DFT results

| compound | symmetry | method | result |
|---|---|---|---|
| Ca2ScAg2 | P4/mbm | r²SCAN | abs(C_Q) for Sc 9.19 MHz; maximum scandium nuclear quadrupole resonance (NQR) frequency 1.97 MHz; silver electric field gradient (V_zz) -3.24 ×10²¹ V/m²; Ag quadrupolar asymmetry parameter η_Q 0.91 |
| ZrMnAs | P-62m | r²SCAN | abs(C_Q) for Mn 12.3 MHz; maximum manganese nuclear quadrupole resonance (NQR) frequency 3.44 MHz |
| AgLaAsO | P4/nmm, No. 129 | r²SCAN | abs(C_Q) for O 0.420 MHz; maximum oxygen nuclear quadrupole resonance (NQR) frequency 0.126 MHz |
| DyScSb | P4/nmm | r2SCAN+rVV10 | abs(C_Q) for Sb 37.9 MHz; maximum antimony nuclear quadrupole resonance (NQR) frequency 11.4 MHz |
| CaMg2Au4In | R-3m | r²SCAN | abs(C_Q) for Mg 7.99 MHz; maximum magnesium nuclear quadrupole resonance (NQR) frequency 2.40 MHz; indium electric field gradient (V_zz) 0.92 ×10²¹ V/m²; In quadrupolar asymmetry parameter η_Q 0.00; abs(C_Q) for In 17.2 MHz; maximum indium nuclear quadrupole resonance (NQR) frequency 2.86 MHz |
| HfZr14Ta | Amm2 | r²SCAN | abs(C_Q) for Ta 497 MHz; maximum tantalum nuclear quadrupole resonance (NQR) frequency 95.8 MHz |
| GaAu8Sc2 | Immm, No. 71 | r²SCAN | abs(C_Q) for Ga 46.7 MHz; maximum gallium nuclear quadrupole resonance (NQR) frequency 23.6 MHz |
| Ni2HfP2 | P-3m1, No. 164 | r²SCAN | abs(C_Q) for Ni 13.0 MHz; maximum nickel nuclear quadrupole resonance (NQR) frequency 6.51 MHz; phosphorus electric field gradient (V_zz) 0.21 ×10²¹ V/m²; P quadrupolar asymmetry parameter η_Q 0.00 |
| Rh5HfCa2Si2 | P4/mbm, No. 127 | r²SCAN | abs(C_Q) for Hf 105 MHz; maximum hafnium nuclear quadrupole resonance (NQR) frequency 22.4 MHz; silicon electric field gradient (V_zz) -0.93 ×10²¹ V/m²; Si quadrupolar asymmetry parameter η_Q 0.28 |
| AuNi6La12 | Im-3, No. 204 | r²SCAN | abs(C_Q) for Ni 26.0 MHz; maximum nickel nuclear quadrupole resonance (NQR) frequency 13.5 MHz; gold electric field gradient (V_zz) 0.00 ×10²¹ V/m² |
| UNiRbTe3 | P21/m, No. 11 | r2SCAN+rVV10 | abs(C_Q) for Ni 26.0 MHz; maximum nickel nuclear quadrupole resonance (NQR) frequency 14.4 MHz |
| Al3Cu2FeZrSc2 | Amm2, No. 38 | r²SCAN | abs(C_Q) for Cu 20.5 MHz; maximum copper nuclear quadrupole resonance (NQR) frequency 11.6 MHz |
| Mg2Cu3SbO6 | R-3c, No. 167 | r²SCAN | abs(C_Q) for Mg 4.70 MHz; maximum magnesium nuclear quadrupole resonance (NQR) frequency 1.41 MHz; antimony electric field gradient (V_zz) 4.83 ×10²¹ V/m²; Sb quadrupolar asymmetry parameter η_Q 0.00; abs(C_Q) for Sb 63.4 MHz; maximum antimony nuclear quadrupole resonance (NQR) frequency 19.0 MHz |
| NbZnGa2 | P4/mmm | r²SCAN | abs(C_Q) for Zn 12.5 MHz; maximum zinc nuclear quadrupole resonance (NQR) frequency 3.76 MHz; gallium electric field gradient (V_zz) 7.34 ×10²¹ V/m²; Ga quadrupolar asymmetry parameter η_Q 0.41; abs(C_Q) for Ga 30.4 MHz; maximum gallium nuclear quadrupole resonance (NQR) frequency 15.6 MHz |
| HfGaSi | Cmcm | r²SCAN | abs(C_Q) for Ga 13.2 MHz; maximum gallium nuclear quadrupole resonance (NQR) frequency 6.74 MHz; silicon electric field gradient (V_zz) 4.29 ×10²¹ V/m²; Si quadrupolar asymmetry parameter η_Q 0.56 |
| terlinguaite (Hg2OCl) | - | r²SCAN | abs(C_Q) for Cl 16.1 MHz; maximum chlorine nuclear quadrupole resonance (NQR) frequency 8.88 MHz |
| CuBaSb2 | P4/nmm, No. 129 | r2SCAN+rVV10 | abs(C_Q) for Cu 1.93 MHz; maximum copper nuclear quadrupole resonance (NQR) frequency 0.966 MHz |
| PdCaSr2 | Pnma, No. 62 | r²SCAN | abs(C_Q) for Ca 2.93 MHz; maximum calcium nuclear quadrupole resonance (NQR) frequency 0.626 MHz; palladium electric field gradient (V_zz) -4.13 ×10²¹ V/m²; Pd quadrupolar asymmetry parameter η_Q 0.94; abs(C_Q) for Pd 66.0 MHz; maximum palladium nuclear quadrupole resonance (NQR) frequency 17.6 MHz |
| CuV2Sb3 | P-4m2, No. 115 | r²SCAN | abs(C_Q) for Cu 1.29 MHz; maximum copper nuclear quadrupole resonance (NQR) frequency 0.644 MHz |
| AlGa2Ti3 | C2/c, No. 15 | r²SCAN | abs(C_Q) for Al 7.62 MHz; maximum aluminum nuclear quadrupole resonance (NQR) frequency 2.27 MHz |
| Ga2Pd8Ge | Immm, No. 71 | r²SCAN | abs(C_Q) for Ge 12.8 MHz; maximum germanium nuclear quadrupole resonance (NQR) frequency 2.13 MHz |
| InSb2O4Cl | P4/mmm | r²SCAN | abs(C_Q) for Sb 268 MHz; maximum antimony nuclear quadrupole resonance (NQR) frequency 80.4 MHz; oxygen electric field gradient (V_zz) -4.81 ×10²¹ V/m²; O quadrupolar asymmetry parameter η_Q 0.92; abs(C_Q) for O 2.98 MHz; maximum oxygen nuclear quadrupole resonance (NQR) frequency 0.798 MHz |
| Ba8MgZn2 | C2/m | r²SCAN | abs(C_Q) for Zn 14.8 MHz; maximum zinc nuclear quadrupole resonance (NQR) frequency 4.35 MHz |
| RbLu2CuSeS3 | Cmcm | r²SCAN | abs(C_Q) for Lu 335 MHz; maximum lutetium nuclear quadrupole resonance (NQR) frequency 71.3 MHz; copper electric field gradient (V_zz) -2.31 ×10²¹ V/m²; Cu quadrupolar asymmetry parameter η_Q 0.69; abs(C_Q) for Cu 12.3 MHz; maximum copper nuclear quadrupole resonance (NQR) frequency 6.61 MHz |